DFT results

Within DFT-PBEsol, a tellurium-for-calcium substitution (TeCa) in pyrochlore calcium pyroniobate (sublattice concentration 1/8) is found to have a net spin moment of the cell of 2 μB.
Within DFT-PBEsol, a neutral germanium-site vacancy (VGe) (site 2 of 2) in Ge3O8Ti (P2/m) (supercell of 48 atoms) (remark: doubtful: the moment doesn't fit the electron count, so bands are partly filled on this k-mesh) is found to have a net spin moment of the cell of 3.471 μB and a largest spin moment on one atom of 0.397 μB.
Within r2SCAN+SOC, a manganese-for-iron substitution (MnFe) (4-fold site) in Fe2P2U (P4/nmm) (doped with 25% manganese) (remark: doubtful) is found to have a net spin moment of the cell of 0.174 μB, a largest spin moment on one atom of 0.670 μB and a largest orbital moment on one atom, in size of 0.437 μB.
A neutral O vacancy (site 1 of 2) in Mg2FeTaO6 (R3) (40-atom cell) was studied in DFT-r2SCAN (remark: not the ground state), where its net spin moment of the cell equals 18 μB and its largest spin moment on one atom equals 3.926 μB.